First-principles data

crystal	system	method	remark	result
H/Si(100)-(2×1) at one H per dimer atom	tricarbonyl(2,3-dimethylbutadiene)ruthenium adsorbed, 1.18 nm² cell	transition-state theory on optB88-vdW//r2SCAN+rVV10	not checked against measurements	log10 of the rate constant of molecular desorption in s⁻¹ (150 °C) 10.4; log10 of the rate constant of molecular desorption in s⁻¹ (250 °C) 11.9; log10 of the rate constant of molecular desorption in s⁻¹ (350 °C) 12.8
amorphous InZnO_x (In/Zn = 1/3)	O atom (bonded to 2 In and 2 Zn at 2.01 to 2.32 Å), defect-free, quenched sample 1	r2SCAN	such values missed their lab check; a learned potential made the glass	quadrupole coupling C_Q of ¹⁷O 3.31 MHz; field-gradient asymmetry η 0.33